Calculated properties

formula; space group; system; functional; remark; calculated highest occupied to lowest unoccupied eigenvalue gap [eV]
ordered Cd0.75Hg0.25S; P-4m2; Sb-for-S substitution (SbS) (next to 4 Cd), substitution level 1/16; HSE06; -; 0.000
Ag3SbS2Se2; C2; -; HISS+SOC; -; 1.244
IrLaH6; R-3m; Ce-for-La substitution (CeLa), substitution level 1/4; DSH; -; 3.590
ordered Ga0.25Al0.75Sb; P3m1; neutral Sb vacancy (VSb) (site 1 of 4), cell size N_atoms = 32; GGA-PBEsol; doubtful: the moment doesn't fit the electron count, so bands are partly filled on this k-mesh; 0.000